## shorted capacitor of polar (Pca21) Hf0.5Zr0.5O2 (001) on Ti-ended TiN(111) and under Ta-ended TaN(111), 8 cation planes thick, ordered alloy, rock-salt TiN and rock-salt TaN strained to fit the film, abrupt single-domain model, polarization counted from cubic fluorite, at the top electrode
spin-polarized r2SCAN+rVV10 on geometries relaxed without spin results
remark: the same calculation in r2SCAN+rVV10 missed its lab check; an electrode reconstructed; includes any change in the interface's bonding
change in the electron barrier on polarization switching (pointing away from the electrode minus toward it): -0.81 eV

## the aqueous equilibrium [TiF(H2O)5]²⁺ ⇌ [TiF(OH)(H2O)4]⁺ + H⁺
ωB97M-V/C-PCM//B3LYP-D4 with no outer waters and a literature proton hydration energy results
remark: the same calculation in ωB97M-V/SMD missed its lab check
pKa at 25 °C: -5.8

## zincblende SiGe, complex formed by silicon-site boron and fluorine in an interstitial position, an ordered alloy, charge -1, spin 1/2, about C3v symmetry, nucleus: Si with 4 Ge at 2.36 to 2.40 Å, 2.36 Å from the atom with the most spin, mean of 3 alike
DD-PBE0 on HSE06 geometries results
remark: this charge is never the stable one; probably depends on the cell's size; the isotropic part lacks core polarization
isotropic ²⁹Si hyperfine coupling a: -69.0 MHz
axial ²⁹Si hyperfine coupling b (A∥ = a + 2b): -2.16 MHz

## a-InZnO (In:Zn = 2:1), O atom (bonded to 3 In; 3.88 Å from the defect) at an O vacancy holding two H (charge +2; as one H on metal and a hydroxyl; the missing O was bonded to 2 In and 2 Zn; nearest metals Zn at 2.2 Å, In at 2.2 Å, Zn at 2.3 Å, In at 2.6 Å and In at 2.9 Å)
r²SCAN results
remark: such values missed their lab check; a learned potential made the glass; includes a lasting rearrangement of the glass
quadrupole coupling C_Q of ¹⁷O: 3.56 MHz
field-gradient asymmetry η: 0.42

## lone Co adatom on two epitaxial Ag monolayers strained to the in-plane lattice of the underlying Pt(111)
r2SCAN+rVV10 results
remark: this method missed its lab check on metal adatoms; the slab's magnetism may be an artefact; the added element's arrangement is assumed
adsorption energy from the free atom (negative if bound): -2.663 eV

## monoclinic HfO2 (space group P21/c), complex formed by hafnium-site niobium and hafnium-site silicon, total magnetization (μB): 1 for q = +2, 0 for q = +1
r²SCAN results
remark: the same atoms are lower as another defect; one charge would lose its carrier to a band; such energies were too low in their lab check
vertical emission energy if radiative (electron capture at charge +2): 3.49 eV

## ZrO2:Ce (space group P42/nmc, 12.5 at.% Ce on a cation basis, dopants successively filling neighboring cation planes ⊥ the polar phase's a axis), relaxed lattice, Zr28Ce4O64 simulation cell
r2SCAN+rVV10 results
mean bond length of Zr: 2.165 Å

## a single Ni adatom on Si(100)-(2×1), with one OH and one H on each dimer, and every OH on the same side of the row
r2SCAN+rVV10 results
remark: the saddle lies beneath the surface
distance to the nearest Si atom (at the easiest hop's saddle): 2.13 Å
height above the clean surface's outermost atom (at the easiest hop's saddle): -2.78 Å
Bader charge (at the easiest hop's saddle): -0.81 e
magnitude of its Hirshfeld spin moment (at the easiest hop's saddle): 0.00 μB

## fragmentation of surface-bound SiH3CH3 into CH3 and SiH3 adsorbates on Si-terminated TaSi2(10-12) after preadsorption of 7.9 × 10¹⁴ Br atoms/cm², A = 1.53 nm²
r2SCAN+rVV10//rev-vdW-DF2 results
remark: the same calculation in rev-vdW-DF2 missed its lab check on clean surfaces' barriers; the layer has a lower arrangement that the search missed; the surface itself rearranges; the layer rearranges into a higher form than its reference, and a lower one may exist; may include a further rebuilding of the surface; the clean surface's value is doubtful
energy of the transition state less that on the clean surface, both relative to the gas: 3.67 eV

## ZnF2(110) facet, ligand transfer F* + SiCl(CH3)3 → Cl* + SiF(CH3)3, which hands Cl to a top Zn atom (originally bonded to 5 F), cell area 1.65 nm²
rev-vdW-DF2//r2SCAN+rVV10 results
remark: not checked against measurements
adsorption energy before reaction (negative if bound): -0.89 eV
reaction energy (from the separated reactants to the separated products): -0.45 eV
reaction energy (from the separated reactants to the adsorbed products, before desorption): -0.97 eV
desorption energy of the gaseous product: 0.51 eV
reaction energy (from the separated reactants to the separated products, in the surface's lowest form found): -0.65 eV

## the reactant complex of the gas-phase protolysis WO(CH3O)2Cl2 + CH3OH → WO(CH3O)3Cl + HCl, singlet
ωB97X-D3(BJ) results
entropy at 298 K and 1 bar relative to the separated reactants: -152.6 J/(mol K)
total Hirshfeld charge on the first reactant's atoms: -0.15 e

## Ti3SiC2 (space group P63/mmc), Ge migration by the vacancy mechanism, on Si's site, paired with a vacancy of Si
r²SCAN results
remark: this method missed its lab check; diffusion in real samples may be far faster
activation energy of diffusion with equilibrium vacancies (against bulk Si): 2.70 eV

## gaseous HfCl3(hmds), name: (bis(trimethylsilyl)amido)trichlorohafnium
binary-encounter-Bethe (BEB) theory on G0W0 levels//ωB97X-D3(BJ) results
remark: not checked against measurements
electron-impact ionization rate coefficient (Maxwellian electrons, kT = 2 eV): 7.9e-16 m³/s
electron-impact ionization rate coefficient (Maxwellian electrons, kT = 3 eV): 7.5e-15 m³/s
electron-impact ionization rate coefficient (Maxwellian electrons, kT = 5 eV): 5.4e-14 m³/s
electron-impact ionization rate coefficient (Maxwellian electrons, kT = 10 eV): 2.9e-13 m³/s

## interstitial oxygen near the interface between amorphous ZrO2 and the underlying amorphous Al2O3, distance 5.3 Å into a-ZrO2 from interface 1, bonding: 3 Zr (charge +2), 3 Zr (charge -2), EF = VBM of a-ZrO2, referenced to O2 molecules
HSE06 results
remark: one site in one model; its depth differs with its charge; not checked against measurements
formation energy (charge +1): -0.22 eV
formation energy (charge -1): 2.90 eV

## Ru(10-10) with a terrace Cl coverage of 1.1 nm⁻², etch step *RuCl + *Cl → RuCl2(g) (the Ru is an adatom, and takes Cl from the terrace), cell area 0.92 nm²
rev-vdW-DF2//r2SCAN+rVV10 results
remark: not checked against measurements; its electronic state is in doubt; r2SCAN+rVV10's magnetism here may be an artefact; the open-shell product is less sure
reaction energy (to the separated products): 6.36 eV
desorption energy of the gaseous product: 6.03 eV
desorption energy of the gaseous product (from its lowest adsorbed form found): 6.38 eV

## WS2, sulfur recoil atom, 2H stacking, PKA with 3 bonded W, 150-atom cell, 0 K, lattice from r2SCAN+rVV10, launched along [-1 0.24 0.76 0.03] (38° from a bonded neighbour), path 0.9 Å from the S atom 3.0 Å in front
r2SCAN molecular dynamics results
farthest excursion of the struck atom (after a recoil of 20.6 eV): 4.82 Å

## hexagonal BN, complex formed by boron-site beryllium and boron-site silicon, at the measured lattice, charge -1, spin 1/2, about C1 symmetry, nucleus: B with 3 N at 1.40 to 1.47 Å, 2.54 Å from the atom with the most spin
DD-PBE0 on HSE06 geometries results
remark: this charge is never the stable one
isotropic ¹¹B hyperfine coupling a: -1.26 MHz
axial ¹¹B hyperfine coupling b (A∥ = a + 2b): 1.24 MHz
quadrupole coupling eQVzz/h of ¹¹B: 3.76 MHz
net spin on the atom (in its Voronoi cell): 0.012 electrons

## Si-Si bond oxidation of Si(OH)3-Si(OH)3 (silicon cluster model) by H2O2 in aqueous solution, 1 M etchant, +3 explicit H2O, multi-step oxidation
ωB97M-V/C-PCM//B3LYP-D4 results
remark: this method missed its lab check; in ωB97M-V/SMD it lies below a neighboring minimum, so is no barrier from that side
Gibbs energy of the first transition state relative to the separated reactants (Si-O forms and H transfer, 25 °C): 75.0 kJ/mol

## a single Nb adatom on monolayer WSe2
r2SCAN+rVV10 results
remark: this method missed its lab check on barriers; the adatom is metastable, as it's lower once it enters or rearranges the surface; the program warned about an electronic state
hopping diffusion barrier in the easiest direction: 0.403 eV

## amorphous Ga-Zn oxide (Ga:Zn = 1:1), O atom (bonded to 1 Ga and 2 Zn; 3.44 Å from the defect) at an O vacancy with one H 3.9 Å away (charge -1; as H on metal; the missing O was bonded to 3 Ga; the metals nearest to the vacant site are Ga at 1.3 Å, Ga at 1.5 Å, Zn at 1.8 Å, Zn at 3.2 Å and Zn at 3.3 Å)
HSE06 on r2SCAN geometries results
remark: such values missed their lab check; a learned potential made the glass; metals trap two of the electrons
quadrupole coupling C_Q of ¹⁷O: 5.17 MHz

## amorphous SnO2, one H2 molecule, at one cell's lowest site, centred 1.91 Å from the nearest atom of the undisturbed glass, closest contact H to O 1.84 Å, at rest
r2SCAN+rVV10 results
remark: a learned potential made the glass; for the intact gas, which may also react with the glass
harmonic wavenumber of the guest with the glass held still (highest mode): 4080 cm-1
harmonic wavenumber of the guest with the glass held still (2nd highest mode): 770 cm-1
harmonic wavenumber of the guest with the glass held still (3rd highest mode): 670 cm-1
harmonic wavenumber of the guest with the glass held still (4th highest mode): 550 cm-1
harmonic wavenumber of the guest with the glass held still (5th highest mode): 500 cm-1
harmonic wavenumber of the guest with the glass held still (6th highest mode): 390 cm-1

## α-Al2O3 (space group R-3c), Ca on Al's site next to Ge on Al's site, charge +1, spin 1/2, about C1 symmetry, nucleus: Ca with 6 O at 2.06 to 2.37 Å, part of the defect, 4.08 Å from the atom with the most spin
HSE06 results
remark: the isotropic part lacks core polarization
isotropic ⁴³Ca hyperfine coupling a: -12.2 MHz
axial ⁴³Ca hyperfine coupling b (A∥ = a + 2b): -3.52 MHz

## a free-standing (011) film of 8 cation layers cut from polar orthorhombic (Pca21) Hf0.5Zr0.5O2, polar axis c, Hf and Zr in alternate planes, with 1 × (OH⁻ added on the positive face and H⁺ added on the negative face) per 37 Å² cell
LDA on r2SCAN+rVV10 geometries results
remark: not checked against measurements; the bare film is only metastable
energy change from the bare film (per pair of charges put on the faces, taking up H2O, negative if favorable): -2.949 eV

## clean Au(111), ordered monolayer of the sulfonic acid C4H10O3S (R-SO3H → RSO3* + ½ H2, R = butyl), Γ = 3.43 molecules nm⁻², 1/cell
r2SCAN+rVV10 on rev-vdW-DF2 geometries results
remark: this kind of calculation missed its lab check; such changes were mostly too negative; without the herringbone reconstruction
change in work function on coating: 0.91 eV

## a-InGaZnO4 obtained at a quenching rate of 3 K ps⁻¹, O atom (neighbours Ga at 1.84 Å (which has 4 O), Ga at 1.88 Å (4 O), In at 2.09 Å (6 O)), no defects, quench #7, broadening = 1 eV, energy calibrated to expt. ZnO peak
r2SCAN with a full core hole results
remark: such values missed their lab check; a learned potential made the glass
onset of the O K-edge absorption (where the cross-section reaches 0.25 Mb): 532.76 eV
centroid of the O K-edge absorption (over 528 to 548 eV): 538.78 eV
peak energy of the O K-edge absorption (1st of 3 peaks): 534.4 eV
peak energy of the O K-edge absorption (2nd of 3 peaks): 539.3 eV
peak energy of the O K-edge absorption (3rd of 3 peaks): 547.2 eV

## amorphous Si44O66 cell representing SiOₓ at x = 1.5, reaction Si-Si + H2 → Si-H + H-Si of one molecule with one Si-Si bond, one bond chosen as typical (2.34 Å), attacked Si coordinated by 2 O and 2 Si, leaving Si by 4 Si, angles to the bond 96°, 97°, 104°
rev-vdW-DF2 on r2SCAN+rVV10 geometries results
remark: not checked against measurements; the glass is a bond-switching model
energy of the molecule beside the bond before it reacts (relative to the free gas and the empty glass): 0.40 eV

## alpha-GaN, complex formed by gallium-site indium and gallium-site manganese, charge 0, spin 2, about Cs symmetry, nucleus: Ga with 4 N at 1.93 to 1.96 Å, 3.23 Å from the atom with the most spin, mean of 2 alike
r2SCAN on HSE06 geometries results
remark: the isotropic part lacks core polarization; in a test radical the isotropic part was over 25% off the all-electron value
isotropic ⁶⁹Ga hyperfine coupling a: 22.1 MHz
axial ⁶⁹Ga hyperfine coupling b (A∥ = a + 2b): 1.47 MHz

## the gas-phase protolysis Hf(CH3O)4 + CH3CH2OH → Hf(CH3CH2O)(CH3O)3 + CH3OH
transition-state theory with Eckart tunneling on ωB97M-V//ωB97X-D3(BJ) results
remark: this method missed its lab check on rates; overstated, as the saddle lies below the reactants
log10 of the reaction probability per collision (100 °C, high-pressure limit): -3.0
log10 of the reaction probability per collision (200 °C, high-pressure limit): -3.5
log10 of the reaction probability per collision (300 °C, high-pressure limit): -3.8
log10 of the reaction probability per collision (400 °C, high-pressure limit): -4.0

## amorphous In-Ga oxide (In:Ga = 2:1), 48 In atoms, defect-free, quenched sample 8
r²SCAN results
remark: not checked against measurements; a learned potential made the glass
mean initial-state In 1s binding-energy shift (of the 14 bonded to 5 O, relative to the mean of all): 0.01 eV
mean initial-state In 1s binding-energy shift (of the 30 bonded to 6 O, relative to the mean of all): 0.00 eV
mean initial-state In 1s binding-energy shift (of the 4 bonded to 7 O, relative to the mean of all): -0.03 eV

## dehydrated amorphous SiO2 with strained, exposed Si sites and 1.4 free OH/nm², C atom (bonded to H, 2 C and Hf; one of 10 alike) of intact adsorbed HfCp2Me2, θ = 0.69 nm⁻²
r2SCAN ΔSCF on r2SCAN+rVV10 geometries results
remark: its lab check passed, but had no case like this; one small patch, and a learned potential made the glass; the surface is metastable, as it has a lower form; partly dissociated, with a bond stretched by over 18%; at best metastable, as a reacted form is lower
core-level C 1s binding energy (from the vacuum level of the adsorbate-free surface, calibrated to one measured line): 291.45 eV

## interstitial indium near the interface between amorphous Al2O3 and the underlying amorphous InGaZn4O7, 4.7 Å into the amorphous InGaZn4O7 from interface 2, bonded to 5 O at charge +3
HISS results
remark: one site in one model; shallow levels aren't counted; includes a wider rearrangement of the stack; the defect moves or rebonds away from this site
stable charge across the gap of amorphous InGaZn4O7: 3 e

## diffusion of the pair of substitutional Pd and a vacancy on Ni sites along the Σ3 (112)[1-10] symmetric tilt grain boundary in CsCl-type NiAl
PBEsol results
remark: not checked against measurements; a lower path may exist
migration barrier (along [1-10]): 2.38 eV